Computed values

We ran DD-RSH-CAM on Pt on Y's site in cubic Y2O3 in Ia-3 (on the 24d site with 6 O neighbours at a mean 2.28 Å) (remark: the carriers may be the host's own; a charge may not be stable; a further charge may be stable) and found that its upper limit of the stable charge-state range is 3 e.

When a free-standing (001) film of 6 cation layers cut from θ (C2/m) Al2O3 (indexed on a 11.8 × 2.9 × 5.6 Å cell, 2×1 cell, with 1 × (O added as a peroxide) on each face per 34 Å² cell) is calculated with r2SCAN+rVV10 (remark: not checked against measurements), the cation layer 1–2 spacing change vs. bulk (layer 1 at surface, avg. of both sides) is 1.6 %, the cation layer 2–3 spacing change vs. bulk (layer 1 at surface, avg. of both sides) is 0.0 % and the cation layer 3–4 spacing change vs. bulk (layer 1 at surface, avg. of both sides) is -0.2 %.

When substitutional La on the Hf site with a paired O vacancy at the 180° domain boundary on the (110) plane in polar Pca2₁ HfO2 (with the tetragonal pattern reversed and the polar layers in register, charge +1, defect at (0, 0, 0) and (0.25, -0.25, 0.25) of the non-polar parent's cell, 3-fold O site, one defect per 73 Å² of wall) is calculated with LDA on r2SCAN+rVV10 geometries (remark: not checked against measurements; uncorrected for its images' field, which can attract the wall), the magnitude of the defect energy difference between the two domains is 0.000 eV.

We ran CCSD(T)//ωB97X-D3(BJ) on the gas-phase DEA channel RhO(OH)2 + e⁻ → RhO(OH)⁻ + OH (remark: not checked against measurements; some of this molecule's thresholds have a large triples correction) and found that its thermochemical threshold at 0 K is 0.88 eV.

We ran ωB97M-V//ωB97X-D3(BJ) on the gas-phase dissociation TiF4(C2H4) → TiF3(C2H4) + F (remark: not checked against measurements) and found that its BDE(0 K) is 5.15 eV.

When Si DB with Si_2O backbonding near the interface of HfO2/SiO2/Si(001) (0.6 Å into the Si from interface 1, the upper (001) face of Si against SiO2, total charge 0, reaction: Si-H + HF → Si-F + H2) is calculated with r²SCAN (remark: one path at one site in one model; not checked against measurements), the E_TS − E_IS is 0.76 eV, the E_TS − E_FS is 2.70 eV and the reaction energy is -1.95 eV.

When the reconstructed clean β-Ga2O3(010) surface after adsorption of 0.7 HBr molecules per nm² (1.37 nm² surface cell) is calculated with r2SCAN+rVV10 (remark: from a provisional projection), the ICOHP(H-O), mean for added H bonded to 1 O is -9.20 eV and the average H–O ICOBI of added H atoms coordinated to 1 O is 0.78.

We ran ωB97M-V//r2SCAN+rVV10 on Hf(NEtMe)4 adsorbed on β-Si3N4(0001) with 6.0 F and 6.0 NH per nm² (adsorbed as the whole molecule, 0.67 per square nanometre) (remark: not checked against measurements) and found that its adsorption energy, defined as E(adsorbate/surface) − E(surface) − E(free adsorbate) is -0.83 eV.

We ran ωB97M-V with measured sublimation enthalpies on MoO2I2(g) + 3 CH3CH2OH(g) → Mo(s) + 3 CH3CHO(g) + 2 H2O(g) + 2 HI(g) (remark: this method missed its lab check) and found that its ΔH(298 K) of reaction is 1.02 eV.

When CH3NH2 adsorbate on CoSi2(111), Si-terminated is calculated with rev-vdW-DF2, the minimum bond length from adsorbed-species nitrogen to surface silicon is 1.98 angstrom, the internal C-H bond length of the adsorbate is 1.10 angstrom, the internal C-N bond length of the adsorbate is 1.49 angstrom and the internal N-H bond length of the adsorbate is 1.03 angstrom.

We ran r²SCAN on the 13 O atoms (those within 4 Å of the defect) at an O vacancy holding one H (charge +1; as H on metal; the missing O was bonded to 3 In and 1 Zn; nearest metals In at 2.0 Å, In at 2.2 Å, Zn at 2.3 Å, In at 2.4 Å and Zn at 3.2 Å) in amorphous phase of In-Ga-Zn-O with 4:1:1 cation stoichiometry (remark: not checked against measurements; a learned potential made the glass; without the cell's charged background, about 0.2 eV higher per unit of positive charge) and found that its mean initial-state ΔE_B(O 1s) relative to the same atoms with no defect is 0.16 eV.

We ran r²SCAN on erbium on a lattice site in diamond cubic Si (remark: may be far off, from a poor partition) and found that its Bader charge of the Er atom in charge state +1 is 1.49 e, its Bader charge of the Er atom in charge state 0 is 1.53 e and its Bader charge of the Er atom in charge state -1 is 1.55 e.

We ran ωB97X-D3(BJ) on gaseous ZrCl3(NEtMe)⁻ (doublet, anion of: trichloro(ethylmethylamido)zirconium) and found that its Hirshfeld charge q(Zr) is 0.36 e, its lowest Hirshfeld (stockholder) charge at any one chlorine centre is -0.37 e, its maximum Hirshfeld partial charge among the Cl atoms is -0.36 e, its q_Hirshfeld(NEtMe) is -0.27 e, its Hirshfeld spin population on the Zr atom is 0.81 and its Hirshfeld spin population on each Cl atom is 0.04.

We ran r2SCAN+rVV10 on a rutile-type TiO2–HfO2 superlattice with (110) interfaces (1/3 cation-layer stacking, stress-free, Pm symmetry) (remark: not checked against measurements) and found that its effective coordination number of Hf is 6, its maximum Hf displacement from the ideal position is 0.08 angstrom and its maximum O displacement from the ideal position is 0.12 angstrom.

We ran harmonic transition-state theory on RPBE//rev-vdW-DF2 on the decomposition of SiH4* into SiH3* and H* over the Mo/Si-terminated (110) facet of MoSi2 in its tetragonal phase and found that its log10 of the forward rate coefficient in s⁻¹ at 200 °C is 12.7, its log10 of the forward rate coefficient in s⁻¹ at 300 °C is 12.8, its log10 of the forward rate coefficient in s⁻¹ at 400 °C is 12.8, its log₁₀(k_−1/s⁻¹), reverse step, per site with θ = 1 for each reacting adsorbate, T = 300 °C is 12.6 and its log10 of the reaction probability per incident gas molecule at 300 °C is 0.0.

When N on O's site in HfZrO4 in P-1 (an ordered alloy, on the 2i site with 1 Hf + 2 Zr + 1 O neighbours at a mean 2.20 Å, with the pure elements as reservoirs) is calculated with r2SCAN with HSE06 band edges (remark: not checked against measurements), the defect formation energy at mid-gap is 4.88 eV and the favored charge state for the Fermi level at the gap center is -1 e.